Simulation summary

monoclinic SnPt<sub>2</sub>O<sub>6</sub> (C2/m), 2D sheet, layer count 1 / SevenNet-l3i5+D3(BJ) (machine-learned potential) / heat of formation: -0.72 eV/atom
CoNiPtSi3 (No. 6) / r2SCAN / heat of formation: -0.45 eV/atom
rhombohedral Sr<sub>2</sub>NiCu (R3m) / PBEsol / heat of formation: -0.05 eV/atom
trigonal HgZn<sub>3</sub>S<sub>4</sub> (P3m1) / r2SCAN / heat of formation: -0.78 eV/atom
tetragonal LaPdNiGe<sub>2</sub> (P4/nmm) / r2SCAN / heat of formation: -0.83 eV/atom
rhombohedral Cd<sub>2</sub>Zn<sub>2</sub>S<sub>3</sub>Se (R3m) / r2SCAN / heat of formation: -0.85 eV/atom
monoclinic Ti<sub>3</sub>GaC (C2/m) / PET-MAD-S 1.6 (machine-learned potential) / heat of formation: -0.72 eV/atom
orthorhombic NbRhAs (Pnma) / r2SCAN / heat of formation: -0.67 eV/atom
hexagonal Ti<sub>3</sub>Ir<sub>3</sub>Si<sub>2</sub>Ge (P-6) / r2SCAN / heat of formation: -0.97 eV/atom
Sn3Si11C2 (P3m1) / r2SCAN / heat of formation: 0.36 eV/atom
monoclinic Ag<sub>2</sub>PbBr<sub>4</sub> (C2/m) / WC (remark: doubtful: it includes the strain energy of another functional's geometry) / heat of formation: -0.62 eV/atom
monoclinic La<sub>2</sub>GaN<sub>3</sub> (C2/c) / HSE06 / heat of formation: -1.12 eV/atom
tetragonal ZrTiSn (I4/mmm) / r2SCAN (remark: doubtful) / heat of formation: -0.53 eV/atom
In5As2Sb3 (C2/m) / MACE-MPA-0 (machine-learned potential) / heat of formation: -0.01 eV/atom
hexagonal Mo<sub>2</sub>CuAl<sub>3</sub> (P6<sub>3</sub>/mmc) / PET-OMat-S (machine-learned potential) / heat of formation: -0.17 eV/atom
triclinic SrAsP<sub>2</sub> (P-1) / RPA@r2SCAN / heat of formation: -0.71 eV/atom